First-principles data

TASK gives substitutional Zn on an Al site near the amorphous Al$_2$O$_3$/amorphous In$_3$GaZn$_2$O$_8$ interface (site in the amorphous Al$_2$O$_3$ film, 0.3 Å off interface 1, CN = 4 (O)) (remark: one site in one model; shallow levels aren't counted) a stable defect charge at E$_F$ − E$_V$ = 0, with E$_V$ that of a-In$_3$GaZn$_2$O$_8$ of 0.00 e and an equilibrium defect charge in the n-type limit, E$_F$ = E$_C$ of amorphous In$_3$GaZn$_2$O$_8$ of -1 e.
r2SCAN meta-GGA predicts that oxygen vacancy with incorporated nitrogen near the interface between amorphous HfO$_2$ and the amorphous In$_3$GaZn$_2$O$_8$ beneath it (z = 2.9 Å into amorphous In$_3$GaZn$_2$O$_8$, with z = 0 at interface 1) (remark: one site in one model; shallow levels aren't counted; the passivant doesn't stay bonded at the defect; includes a wider rearrangement of the stack; a more oxidized form may be more stable; its depth differs with its charge) has a stable defect charge at E$_F$ − E$_V$ = 0, with E$_V$ that of a-In$_3$GaZn$_2$O$_8$ of 5 e.